r²SCAN predicts that a (201)-oriented olivine-type LiMgPO₄ surface (remark: may be polar) has a surface formation energy of 1.16 J/m2.